DFT results

According to DFT (r2SCAN), SrRhCu (space group Imma) has a plasma frequency of 3.15 eV, a rms Fermi velocity of 3.27 ×10⁵ m/s, a resistivity times mean free path of 17.7 ×10⁻¹⁶ Ω m², a lowest plasma frequency of 2.68 eV, a highest plasma frequency of 3.74 eV and a resistivity times mean free path along best axis of 14.3 ×10⁻¹⁶ Ω m².

At the DFT (r2SCAN) level, Hf<sub>2</sub>Zr<sub>2</sub>Ni<sub>2</sub>In<sub>5</sub> (space group #10) shows a quadrupole coupling size (Zr) of 24.4 MHz, a highest NQR line (Zr) of 6.57 MHz, a field gradient Vzz (Ni) of -4.48 ×10²¹ V/m², a field gradient's asymmetry (Ni) of 0.42, a quadrupole coupling size (Ni) of 17.5 MHz and a highest NQR line (Ni) of 9.02 MHz.

At the DFT (r2SCAN) level, Sr2Au5Al (space group I4mm) (remark: elastically unstable) shows an elastic constant (C11) of 55.1 GPa, an elastic constant (C12) of 69.6 GPa, an elastic constant (C13) of 44.6 GPa, an elastic constant (C33) of 65.4 GPa, an elastic constant (C44) of 19.6 GPa and an elastic constant (C66) of 22.7 GPa.

At the DFT (r2SCAN) level, Ca<sub>3</sub>Zn<sub>2</sub>Sn (space group #65) shows a reflectance (450 nm) of 51 %, a reflectance (550 nm) of 59 %, a reflectance (633 nm) of 61 % and a reflectance (650 nm) of 61 %.

According to DFT (r2SCAN), ScHf2B6 (space group P6/mmm) has a quadrupole coupling size (Hf) of 838 MHz, a highest NQR line (Hf) of 180 MHz, a field gradient Vzz (B) of 0.22 ×10²¹ V/m², a field gradient's asymmetry (B) of 0.10, a quadrupole coupling size (B) of 0.217 MHz and a highest NQR line (B) of 0.109 MHz.

At the DFT (r2SCAN) level, Y<sub>3</sub>MgRhIr<sub>2</sub>In<sub>2</sub> (space group #38) shows a states at the Fermi level per eV per atom of its element (Y 4d) of 0.68, a states at the Fermi level per eV per atom of its element (Rh 4d) of 0.48, a states at the Fermi level per eV per atom of its element (Ir 5d) of 0.38, a states at the Fermi level per eV per atom of its element (In 5s) of 0.042 and a states at the Fermi level per eV per atom of its element (In 5p) of 0.62.

At the hybrid DFT (HSE06) level, CsNi<sub>2</sub>S<sub>3</sub> (space group #164) shows a calculated band gap of 1.36 eV.

At the r2SCAN+rVV10 shifted to the HSE06 gap level, C<sub>12</sub>H<sub>19</sub>Cl<sub>2</sub>N<sub>3</sub>OPd (space group #2) shows a refractive index at 589 nm (at 43° from c) of 1.67, a refractive index at 589 nm (at 4° from b) of 1.71 and a refractive index at 589 nm (at 47° from a) of 1.78.